[r2SCAN+rVV10] TiGa2 [I4_1/amd, no. 141]: D_calc = 6.81 g/cm3, formation energy ΔEcp relative to the most competing phases = -25 meV per atom, crystal binding energy relative to isolated atoms = 4.17 eV per atom, Fermi-level density of states = 0.30 per eV per atom
[r2SCAN+rVV10] BaCu2SnSe4 [Ama2, no. 40]: D_calc = 5.56 g/cm3, formation energy ΔEcp relative to the most competing phases = 4 meV per atom, crystal binding energy relative to isolated atoms = 3.97 eV per atom [observed: density = 5.501 g/cm³ (orthorhombic, X-ray density)]
[r²SCAN] LaSbS3 [Pnma, no. 62]: D_calc = 4.73 g/cm3, crystal binding energy relative to isolated atoms = 4.45 eV per atom
[r²SCAN] LiMg2Ga [P6_3/mmc, no. 194]: D_calc = 2.68 g/cm3, formation energy ΔEcp relative to the most competing phases = 31 meV per atom, crystal binding energy relative to isolated atoms = 2.13 eV per atom, Fermi-level density of states = 0.21 per eV per atom
[r2SCAN+rVV10] Cd2B2O5 [P-1]: D_calc = 5.22 g/cm3, formation energy ΔEcp relative to the most competing phases = 7 meV per atom, crystal binding energy relative to isolated atoms = 5.37 eV per atom
[r2SCAN+rVV10] Rb2Na2BaSb2 [R-3m]: D_calc = 3.83 g/cm3, crystal binding energy relative to isolated atoms = 2.43 eV per atom
[r2SCAN+rVV10] NaGeBO4 [R3c, no. 161]: D_calc = 2.93 g/cm3, formation energy ΔEcp relative to the most competing phases = 111 meV per atom, crystal binding energy relative to isolated atoms = 5.39 eV per atom
[r2SCAN+rVV10] HgIF [P-6m2, no. 187]: D_calc = 7.18 g/cm3, crystal binding energy relative to isolated atoms = 1.81 eV per atom, Fermi-level density of states = 0.407 per eV per atom
[rev-vdW-DF2] SbTe [P-3m1, no. 164]: D_calc = 6.37 g/cm3, formation energy ΔEcp relative to the most competing phases = 2 meV per atom, Fermi-level density of states = 0.02 per eV per atom
[GGA-PBE] Na8OF3 [R-3m, no. 166]: D_calc = 1.70 g/cm3, formation energy ΔEcp relative to the most competing phases = 70 meV per atom, crystal binding energy relative to isolated atoms = 2.86 eV per atom, Fermi-level density of states = 0.17 per eV per atom
[r²SCAN] HfTiMoB2 [Amm2, no. 38]: D_calc = 9.17 g/cm3, formation energy ΔEcp relative to the most competing phases = 102 meV per atom, crystal binding energy relative to isolated atoms = 6.44 eV per atom, Fermi-level density of states = 0.68 per eV per atom
[r²SCAN] LiLaTi2O6 [Cmmm]: D_calc = 4.77 g/cm3, formation energy ΔEcp relative to the most competing phases = 46 meV per atom, crystal binding energy relative to isolated atoms = 6.51 eV per atom
[r²SCAN] Li2CoGe [F-43m]: D_calc = 4.70 g/cm3, formation energy ΔEcp relative to the most competing phases = 117 meV per atom, crystal binding energy relative to isolated atoms = 3.11 eV per atom, Fermi-level density of states = 0.25 per eV per atom
[r²SCAN] Pd2CuH2 [I4/mmm, no. 139]: D_calc = 9.83 g/cm3, formation energy ΔEcp relative to the most competing phases = 17 meV per atom, Fermi-level density of states = 0.18 per eV per atom
[r²SCAN] NaGa2Al2 [P-3m1]: D_calc = 3.18 g/cm3, formation energy ΔEcp relative to the most competing phases = 232 meV per atom, crystal binding energy relative to isolated atoms = 2.73 eV per atom, Fermi-level density of states = 0.35 per eV per atom
[r2SCAN+rVV10] BiSI [P4/nmm, no. 129]: D_calc = 6.23 g/cm3, crystal binding energy relative to isolated atoms = 2.71 eV per atom [observed: BiSI (paraelectric phase I, Pnma): density = 6.6 g/cm³]
[r²SCAN] CaBeC [P-6m2, no. 187]: D_calc = 2.74 g/cm3, crystal binding energy relative to isolated atoms = 4.48 eV per atom, Fermi-level density of states = 0.163 per eV per atom
[r²SCAN] PtAsP [P2_13, no. 198]: D_calc = 9.90 g/cm3, formation energy ΔEcp relative to the most competing phases = 17 meV per atom, crystal binding energy relative to isolated atoms = 4.65 eV per atom
[GGA-PBEsol] CaBi [P6_3/mmc, no. 194]: D_calc = 6.13 g/cm3, Fermi-level density of states = 0.27 per eV per atom
[r²SCAN] SrBi [Fm-3m, no. 225]: D_calc = 6.12 g/cm3, crystal binding energy relative to isolated atoms = 2.77 eV per atom, Fermi-level density of states = 1.533 per eV per atom
[r²SCAN] MgRhIr2 [Imm2, no. 44]: D_calc = 14.87 g/cm3, formation energy ΔEcp relative to the most competing phases = -10 meV per atom, crystal binding energy relative to isolated atoms = 5.64 eV per atom, Fermi-level density of states = 0.47 per eV per atom
[r²SCAN] cubic K2Sn2O3: D_calc = 4.13 g/cm3, formation energy ΔEcp relative to the most competing phases = -56 meV per atom, crystal binding energy relative to isolated atoms = 3.98 eV per atom [observed: K2Sn2O3 (rhombohedral, R-3m): density = 3.98 g/cm³]
[r²SCAN] LaCoBN [P4/nmm]: D_calc = 7.24 g/cm3, formation energy ΔEcp relative to the most competing phases = 21 meV per atom, crystal binding energy relative to isolated atoms = 5.88 eV per atom, Fermi-level density of states = 0.19 per eV per atom
[r²SCAN] Sn3Sb2Te3 [P4/mmm]: D_calc = 6.51 g/cm3, formation energy ΔEcp relative to the most competing phases = 54 meV per atom, crystal binding energy relative to isolated atoms = 2.85 eV per atom, Fermi-level density of states = 0.09 per eV per atom
[r2SCAN+rVV10] Cd2AsI [I-42d]: D_calc = 5.32 g/cm3, formation energy ΔEcp relative to the most competing phases = 21 meV per atom, crystal binding energy relative to isolated atoms = 2.14 eV per atom
[r²SCAN] TmTl3 [P4/mmm]: D_calc = 11.60 g/cm3, Fermi-level density of states = 0.633 per eV per atom
[r2SCAN+rVV10] Ca2AlSiI [R3m, no. 160]: D_calc = 3.27 g/cm3, formation energy ΔEcp relative to the most competing phases = 38 meV per atom, crystal binding energy relative to isolated atoms = 3.76 eV per atom, Fermi-level density of states = 0.15 per eV per atom
[r2SCAN+rVV10] MgHg2F4 [I4mm, no. 107]: D_calc = 6.61 g/cm3, formation energy ΔEcp relative to the most competing phases = 167 meV per atom, crystal binding energy relative to isolated atoms = 3.26 eV per atom
[optB86b-vdW] Tl2SeO3 [Cc, no. 9]: D_calc = 7.27 g/cm3
[r²SCAN] V2O5 [P-1, no. 2]: D_calc = 3.35 g/cm3, crystal binding energy relative to isolated atoms = 5.80 eV per atom [observed: V2O5 (orthorhombic, Pmmn): cohesive energy = 3802 kJ/mol, or 5.629 eV per atom (atomization energy at 0 K); V2O5 (rhombic, Pmmn): density = 3.357 g/cm³ (291 K)]
[r²SCAN] ThBe2H2 [P-3m1, no. 164]: D_calc = 7.22 g/cm3, formation energy ΔEcp relative to the most competing phases = 128 meV per atom, crystal binding energy relative to isolated atoms = 3.91 eV per atom, Fermi-level density of states = 0.32 per eV per atom
[r²SCAN] TiTc2Si6 [I4/mmm]: D_calc = 5.79 g/cm3, formation energy ΔEcp relative to the most competing phases = 97 meV per atom, crystal binding energy relative to isolated atoms = 5.46 eV per atom, Fermi-level density of states = 0.45 per eV per atom